DFT results

amorphous SiO2 with 4.1 OH per nm², reaction O-H* + O-InMe2* → (O)2InMe* + CH4 (later ligand exchange; following O-H* + InMe3 → O-InMe2* + CH4; the grafted In is bonded to one O of the surface), 1.45 nm² cell
functional: ωB97M-V//r²SCAN+rVV10
remark: not checked against measurements; includes a rearrangement after desorption; one patch of a glass that a learned potential made
desorption energy of the gaseous product: -0.14 eV